Crystal; System; Functional; Remark; Result
amorphous SiO2 with 4.1 OH per nm²; reaction O-H* + Si(nBu)(OH)3 → O-Si(nBu)(OH)2* + H2O (Si(nBu)(OH)3 = butyltrihydroxysilane), 1.45 nm² cell, gas at 10 Pa; transition-state theory on HSE06-D3(BJ)//r2SCAN+rVV10; "not checked against measurements; one patch of a glass that a learned potential made; the slab has a lower form; with estimated vibrations"; "EA (Arrhenius) for volatile product desorption at 250 °C 0.48 eV; log10 of the desorption rate constant of the gaseous product in s⁻¹ at 250 °C 9.8"
amorphous TiO2 with 4.1 OH per nm², carrying the product of O-H* + Ru(C6H6)(chd) → O-Ru(C6H6)(chd·H)*; reaction Ru(C6H6)(chd·H)* + H2 → RuH(C6H6)* + chd·H2, 1.46 nm² cell, gas at 10 Pa; transition-state theory on HSE06-D3(BJ)//r2SCAN+rVV10; "not checked against measurements; one patch of a glass that a learned potential made"; "EA (Arrhenius) for volatile product desorption at 250 °C 0.62 eV; log10 of the desorption rate constant of the gaseous product in s⁻¹ at 250 °C 10.6"
disordered RuO2 layer on Ru(0001), with 3.8 OH per nm² (a model of ruthenium's native oxide); "reaction [C4H9S]* + MoCl5 → Cl* + [C4H9S]MoCl4 at a full inhibitor layer of butanethiol (bound by BuSH + OH* → C4H9S* + H2O; 3.8 per nm²), 1.57 nm² cell, gas at 10 Pa"; transition-state theory on optB88-vdW//r2SCAN+rVV10; "not checked against measurements; its electronic state is in doubt; one patch of a glass that a learned potential made; with estimated vibrations"; "EA (Arrhenius) for volatile product desorption at 400 °C 1.91 eV; log10 of the desorption rate constant of the gaseous product in s⁻¹ at 400 °C 6.5"
amorphous Si3N4 with 4.3 NH2 and 4.3 NH per nm², carrying the product of CoCp(CO)2 → Co(C5H5)(CO)* + CO; reaction Co(C5H5)(CO)* + H2 → Co(C5H5)(CO)(H2) (which leaves the surface, with the co-reactant's H-H bond parted), 1.16 nm² periodic slab, gas held at 10 Pa; transition-state theory on r2SCAN+rVV10; "not checked against measurements; a structure isn't fully relaxed; its edge-sharing tetrahedra may be unusually reactive; one patch of a glass that a learned potential made; the precursor's own reaction is doubtful; the slab has a lower form"; "EA (Arrhenius) for volatile product desorption at 250 °C 0.44 eV; base-10 logarithm of the Arrhenius A factor for release of the gaseous product from the surface, in s⁻¹, at 250 °C 16.9; log10 of the desorption rate constant of the gaseous product in s⁻¹ at 250 °C 12.6"
hydroxylated wurtzite ZnO(0001), with 5.6 bridging OH per nm²; reaction O-H* + RuCp2 → O-Ru(C5H5)* + CpH (RuCp2 = bis(cyclopentadienyl)ruthenium), 1.08 nm² cell, gas at 10 Pa; transition-state theory on optB88-vdW//r2SCAN+rVV10; "not checked against measurements; the polar slab has an unscreened field"; "EA (Arrhenius) for volatile product desorption at 250 °C 0.79 eV; log10 of the desorption rate constant of the gaseous product in s⁻¹ at 250 °C 10.6"
bare TiN(100) slab; "reaction [CH3O3S]* + Ru(tmm)(CO)3 → [CH3O3S]Ru(tmm)(CO)2* + CO (Ru(tmm)(CO)3 = tricarbonyl(trimethylenemethane)ruthenium) at a full inhibitor layer of methanesulfonic acid (bound by MeSO3H → CH3SO3* + ½ H2; 5.6 per nm²), less one molecule per cell,, 1.78 nm² periodic slab, gas held at 10 Pa"; transition-state theory on rev-vdW-DF2//r2SCAN+rVV10; "not checked against measurements; its electronic state is in doubt; with estimated vibrations"; "EA (Arrhenius) for volatile product desorption at 250 °C 0.78 eV; log10 of the desorption rate constant of the gaseous product in s⁻¹ at 250 °C 8.3"
Cu2O(100) with 5.6 bridging OH per nm² (a model of copper's native oxide), carrying the product of O-H* + Ru(dmpd)2 → O-Ru(dmpd)* + Hdmpd; reaction Ru(dmpd)* + H2 → RuH* + Hdmpd, 1.43 nm² periodic slab, gas held at 10 Pa; transition-state theory on rev-vdW-DF2//r2SCAN+rVV10; "not checked against measurements; the precursor's own reaction is doubtful; the reference surface relaxed to a lower form"; "EA (Arrhenius) for volatile product desorption at 250 °C 2.58 eV; log10 of the desorption rate constant of the gaseous product in s⁻¹ at 250 °C -4.1"
W(110) (clean surface); "reaction C3H7O* + H2O → iPrOH + OH* at a full inhibitor layer of isopropanol (bound by iPrOH → C3H7O* + ½ H2; 4.0 per nm²), 1.48 nm² periodic slab, gas held at 10 Pa"; transition-state theory on r2SCAN+rVV10; this method missed its lab check on layers' densities and losses; "EA (Arrhenius) for volatile product desorption at 250 °C 1.03 eV; base-10 logarithm of the Arrhenius A factor for release of the gaseous product from the surface, in s⁻¹, at 250 °C 18.4; log10 of the desorption rate constant of the gaseous product in s⁻¹ at 250 °C 8.5"
bare amorphous Al2O3; reaction Ru(PhEt)(Et-chd) → Ru(PhEt)* + Et-chd (Ru(PhEt)(Et-chd) = (1-ethyl-1,4-cyclohexadiene)(ethylbenzene)ruthenium), 1.11 nm² cell, gas at 10 Pa; transition-state theory on ωB97M-V//r2SCAN+rVV10; "not checked against measurements; one patch of a glass that a learned potential made"; "EA (Arrhenius) for volatile product desorption at 250 °C 0.98 eV; log10 of the desorption rate constant of the gaseous product in s⁻¹ at 250 °C 7.3"
Mo native oxide, modeled as a-MoO₃ with 4.1 OH/nm²; "reaction O-H* + Hf(NMe2)4 → O-Hf(NMe2)3* + HNMe2 (Hf(NMe2)4 = tetrakis(dimethylamido)hafnium) at a full inhibitor layer of 3-hexyne (bound by hexyne + H* → C6H11*; 2.7 per nm²), less one molecule per cell,, 1.46 nm² periodic slab, gas held at 10 Pa"; transition-state theory on optB88-vdW//r2SCAN+rVV10; "not checked against measurements; a surface atom is drawn up, over an unknown barrier; one patch of a glass that a learned potential made; with estimated vibrations"; "EA (Arrhenius) for volatile product desorption at 250 °C 0.64 eV; log10 of the desorption rate constant of the gaseous product in s⁻¹ at 250 °C 12.6"
chlorinated m-HfO₂(1̄11) (2.3 terminal Cl/nm², 6.9 bridging Cl/nm²); reaction Cl* + Hf(MeCp)2Me(OMe) → Me* + Hf(MeCp)2Cl(OMe) (Hf(MeCp)2Me(OMe) = methoxo(methyl)bis(methylcyclopentadienyl)hafnium), 1.31 nm² periodic slab, gas held at 10 Pa; transition-state theory on ωB97M-V//r2SCAN+rVV10; "not checked against measurements; includes the strain of a crowded layer"; "EA (Arrhenius) for volatile product desorption at 250 °C 0.69 eV; log10 of the desorption rate constant of the gaseous product in s⁻¹ at 250 °C 11.3"
Cu(111) (clean surface); "reaction [CHO2]* + Ru(tmm)(CO)3 → [CHO2]Ru(tmm)(CO)2* + CO (Ru(tmm)(CO)3 = tricarbonyl(trimethylenemethane)ruthenium) at a full inhibitor layer of HCOOH (bound by HCOOH → CHO2* + ½ H2; 6.7 per nm²), 1.48 nm² periodic slab, gas held at 10 Pa"; transition-state theory on r2SCAN+rVV10; "not checked against measurements; with estimated vibrations"; "EA (Arrhenius) for volatile product desorption at 250 °C 0.23 eV; base-10 logarithm of the Arrhenius A factor for release of the gaseous product from the surface, in s⁻¹, at 250 °C 14.5; log10 of the desorption rate constant of the gaseous product in s⁻¹ at 250 °C 12.3"
a-WO₃ with 4.1 OH/nm² (W native oxide model); "reaction C5H13O3Si* + H* → C5H14O3Si at a full inhibitor layer of trimethoxy(propyl)silane (bound by Si(nPr)(OMe)3 + H* → SiC5H13O2* + CH4O; 2.0 per nm²), 1.46 nm² supercell"; transition-state theory on rev-vdW-DF2//r2SCAN+rVV10; "r2SCAN+rVV10 missed its lab check on layers' densities and losses; one patch of a glass that a learned potential made; other bonds change too; the reference surface relaxed to a lower form"; "EA (Arrhenius) for volatile product desorption at 250 °C 1.51 eV; log10 of the desorption rate constant of the gaseous product in s⁻¹ at 250 °C 5.9"
Mo(110) (clean surface); "reaction [O]* + Mo(cht)(CO)3 → [O]Mo(cht)(CO)2* + CO (Mo(cht)(CO)3 = tricarbonyl(cycloheptatriene)molybdenum) at a full inhibitor layer of acetic acid (bound by AcOH → C2H3O* + O* + ½ H2; 3.9 per nm²), 1.54 nm² periodic slab, gas held at 10 Pa"; transition-state theory on rev-vdW-DF2//r2SCAN+rVV10; "not checked against measurements; a spectator ligand has slipped on or left its metal; with estimated vibrations"; "EA (Arrhenius) for volatile product desorption at 250 °C 0.97 eV; log10 of the desorption rate constant of the gaseous product in s⁻¹ at 250 °C 8.6"
H-passivated Si(110) with a single H bonded to every outermost Si atom; reaction Si-H* + Hf(MeCp)2Me(OMe) → Si-Hf(MeCp)2(OMe)* + CH4 (Hf(MeCp)2Me(OMe) = methoxo(methyl)bis(methylcyclopentadienyl)hafnium), 1.25 nm² periodic slab, gas held at 10 Pa; transition-state theory on HSE06-D3(BJ)//r2SCAN+rVV10; not checked against measurements; "EA (Arrhenius) for volatile product desorption at 250 °C 0.08 eV; log10 of the desorption rate constant of the gaseous product in s⁻¹ at 250 °C 12.4"
Si₀.₅Ge₀.₅(100) terminated with OH on the Si atom and H on the Ge atom of every dimer, on alternate sides of the row; reaction O-H* + Hf(NMe2)4 → O-Hf(NMe2)3* + HNMe2 (Hf(NMe2)4 = tetrakis(dimethylamido)hafnium), 1.22 nm² periodic slab, gas held at 10 Pa; transition-state theory on ωB97M-V//r2SCAN+rVV10; "not checked against measurements; an upper limit; one random arrangement of the alloy"; "EA (Arrhenius) for volatile product desorption at 250 °C 0.78 eV; log10 of the desorption rate constant of the gaseous product in s⁻¹ at 250 °C 11.2"